Simulation summary

According to TASK on r2SCAN+rVV10 geometries, Sn_In-substituted γ-InSe (R3m) at an Sn fraction of 2% on the In site, 3.4×10²⁰ cm⁻³ (bulk layered crystal, periodic array of neutral dopants, site beside 3 Se and 1 In (in its layer's upper half, along z), at the undoped r2SCAN+rVV10 lattice, site symmetry m, no spin-orbit coupling) (remark: not checked against measurements; another form is close in energy, and other methods may prefer it) has a theoretical average majority-spin in-gap impurity band energy relative to the VBM of 0.93 eV, a theoretical lower edge of the spin-up (majority) impurity band in the bandgap relative to E_V of 0.84 eV, a theoretical upper limit of the majority-spin band of impurity gap states above the valence-band maximum (VBM) of 0.95 eV, a fractional occupancy f of the majority-spin impurity band within the gap of 100 %, a Sn contribution to the majority-spin impurity band in the band gap of 21 % and a total projected weight on Sn's neighbors of the in-gap impurity states in the majority spin channel of 48 %.